{"formula": "monoclinic potassium yttrium scandium selenide K₃Y₂ScSe₆", "sg": "C2/m", "xc": "r²SCAN+rVV10", "average QTAIM atomic volume of K [Å^3]": 21.1, "average QTAIM atomic volume of Y [Å^3]": 15.2, "average QTAIM atomic volume of Sc [Å^3]": 11.1, "average QTAIM atomic volume of Se [Å^3]": 37.8}
{"formula": "monoclinic Pd₈Zn₂Bi intermetallic", "sg": "C2/m", "xc": "r²SCAN", "average QTAIM atomic volume of Pd [Å^3]": 16.2, "average QTAIM atomic volume of Zn [Å^3]": 11.1, "average QTAIM atomic volume of Bi [Å^3]": 18.5}
{"formula": "tetragonal TaCu₅Au₄ intermetallic", "sg": "P4/mmm", "xc": "r²SCAN", "average QTAIM atomic volume of Ta [Å^3]": 15.0, "average QTAIM atomic volume of Cu [Å^3]": 11.4, "average QTAIM atomic volume of Au [Å^3]": 18.3}
{"formula": "triclinic radium telluride Ra₂Te₃", "sg": "P1̄", "xc": "r²SCAN+rVV10", "average QTAIM atomic volume of Ra [Å^3]": 34.0, "average QTAIM atomic volume of Te [Å^3]": 49.7}